DFT results

crystal & system & method & remark & result \\
\hline
3C-SiC (F-43m) with As on 3.7% of the Si sites (1.8×10²¹ cm⁻³) & periodic array of neutral dopants, at the undoped r2SCAN lattice, no spin-orbit coupling & DFT (r2SCAN) & not checked against measurements & E$_{F}$ − E$_{C}$ (rigid-band approximation, undoped host at the same electron concentration) 0.711 eV; g(E$_{F}$) of the undoped host in the rigid-band model at equal electron concentration 4.3e+21 per eV per cm³ \\
InAs:Te (F-43m, N_Te = 2.8×10²⁰ cm⁻³, 1.56% of As sites) & periodic array of neutral dopants, at the undoped r2SCAN+rVV10 lattice, no spin-orbit coupling & LAK on r²SCAN geometries & not checked against measurements; the sampled k-points may miss some valleys & Fermi level relative to the conduction band minimum of the undoped host at the same electron concentration with a jellium background 1.072 eV \\
SnO2 (P42/mnm) with H on 1.04% of the O sites (5.7×10²⁰ cm⁻³) & periodic array of neutral dopants, at the undoped r2SCAN lattice, no spin-orbit coupling & TASK on r²SCAN geometries & not checked against measurements & E$_{F}$ − E$_{C}$ (rigid-band approximation, undoped host at the same electron concentration) 0.827 eV; g(E$_{F}$) of the undoped host in the rigid-band model at equal electron concentration 1.2e+21 per eV per cm³ \\
P42/mnm SnO$_{2}$ with [H_O] = 1.1×10²¹ cm⁻³ (2.08% of O sites) & periodic array of neutral dopants, at the undoped r2SCAN lattice, no spin-orbit coupling & TASK on r²SCAN geometries & not checked against measurements; the Fermi level is uncertain & Fermi energy E$_{F}$ above the conduction-band minimum (CBM) 0.832 eV \\
rhombohedral InGaZnO$_{4}$ (R3m) with Si substituting for 11.1% of the Zn (1.4×10²¹ dopants per cm³) & crystal with Ga and Zn in separate layers, periodic array of neutral dopants, at the undoped r2SCAN lattice, no spin-orbit coupling & DFT (r2SCAN) & not checked against measurements & Fermi energy E$_{F}$ above the conduction-band minimum (CBM) 1.863 eV \\
diamond-structure Si (Fd-3m) in which As replaces 1.85% of the atoms (N_As = 9.2×10²⁰ cm⁻³) & periodic array of neutral dopants, at the undoped r2SCAN lattice, no spin-orbit coupling & TASK on r²SCAN geometries & not checked against measurements; the Fermi level is uncertain & Fermi energy E$_{F}$ above the conduction-band minimum (CBM) 0.270 eV \\
SiGe:Sb (F-43m, N_Sb = 3.7×10²⁰ cm⁻³, 1.56% of Ge sites) & ordered alloy, periodic array of neutral dopants, at the undoped r2SCAN lattice, no spin-orbit coupling & TASK on r²SCAN geometries & not checked against measurements & E$_{F}$ − E$_{C}$ (rigid-band approximation, undoped host at the same electron concentration) 0.148 eV; g(E$_{F}$) of the undoped host in the rigid-band model at equal electron concentration 3.6e+21 per eV per cm³ \\
As-doped Si$_{3}$Ge (P-4m2, 6.25% of Ge sites substituted, 7.5×10²⁰ cm⁻³) & ordered alloy, periodic array of neutral dopants, at the undoped r2SCAN lattice, no spin-orbit coupling & LAK on r²SCAN geometries & not checked against measurements; the sampled k-points may miss some valleys & Fermi energy E$_{F}$ above the conduction-band minimum (CBM) 0.411 eV \\
heavily iodine-doped β-Ga$_{2}$O$_{3}$ (C2/m) with dopants occupying 2.78% of the oxygen sites (1.6×10²¹ atoms/cm³) & periodic array of neutral dopants, site beside 3 Ga (1 of them tetrahedral), at the undoped r2SCAN lattice, no spin-orbit coupling & HSE06 on r²SCAN geometries & not checked against measurements; forms that distort the whole host were lower & E$_{F}$ − E$_{C}$ (rigid-band approximation, undoped host at the same electron concentration) 1.371 eV; g(E$_{F}$) of the undoped host in the rigid-band model at equal electron concentration 2.2e+21 per eV per cm³ \\
F-doped ZnO (P63mc, 1.39% of O sites substituted, 5.9×10²⁰ cm⁻³) & periodic array of neutral dopants, at the undoped r2SCAN lattice, no spin-orbit coupling & DFT (r2SCAN) & not checked against measurements & E$_{F}$ − E$_{C}$ (rigid-band approximation, undoped host at the same electron concentration) 0.869 eV; g(E$_{F}$) of the undoped host in the rigid-band model at equal electron concentration 1.4e+21 per eV per cm³ \\
As-doped Si (Fd-3m, 3.12 at.% substitutional As, 1.5×10²¹ cm⁻³) & periodic array of neutral dopants, at the undoped r2SCAN lattice, no spin-orbit coupling & HSE06 on r²SCAN geometries & not checked against measurements & E$_{F}$ − E$_{C}$ (rigid-band approximation, undoped host at the same electron concentration) 0.358 eV; g(E$_{F}$) of the undoped host in the rigid-band model at equal electron concentration 7.6e+21 per eV per cm³ \\
β-Ga2O3 (C2/m) with Br on 2.78% of the O sites (1.6×10²¹ cm⁻³) & periodic array of neutral dopants, site beside 3 Ga (1 of them tetrahedral), at the undoped r2SCAN lattice, no spin-orbit coupling & TASK on r²SCAN geometries & not checked against measurements; forms that distort the whole host were lower & Fermi energy E$_{F}$ above the conduction-band minimum (CBM) 1.278 eV \\
SnO$_{2}$ (P42/mnm) doped on the Sn site at an atomic ratio Sb/(Sb + Sn) = 2.08% (5.7×10²⁰ cm⁻³) & periodic array of neutral dopants, at the undoped r2SCAN lattice, no spin-orbit coupling & TASK on r²SCAN geometries & not checked against measurements & Fermi level relative to the conduction band minimum of the undoped host at the same electron concentration with a jellium background 0.829 eV \\
P-doped 4H-SiC (P6₃mc, 1.3×10²¹ cm⁻³, 2.78% of Si sites substituted) & periodic array of neutral dopants, site beside 4 C (quasi-cubic), at the undoped r2SCAN lattice, site symmetry 3m, no spin-orbit coupling & DFT (r2SCAN) & not checked against measurements; another form is close in energy, and other methods may prefer it; the Fermi level is uncertain & Fermi energy E$_{F}$ above the conduction-band minimum (CBM) 0.364 eV \\
InAs (F-43m) with Se on 1.56% of the As sites (2.8×10²⁰ cm⁻³) & periodic array of neutral dopants, at the undoped r2SCAN+rVV10 lattice, no spin-orbit coupling & DFT (r2SCAN) & not checked against measurements; the sampled k-points may miss some valleys & Fermi energy E$_{F}$ above the conduction-band minimum (CBM) 1.202 eV \\
InGaZnO4 (R3m) with Ti on 25% of the Ga sites (3.1×10²¹ cm⁻³) & crystal with Ga and Zn in separate layers, periodic array of neutral dopants, at the undoped r2SCAN lattice, no spin-orbit coupling & LAK on r²SCAN geometries & not checked against measurements; dopant states pin the Fermi level, so the carrier count is an estimate & Fermi energy E$_{F}$ above the conduction-band minimum (CBM) 1.368 eV \\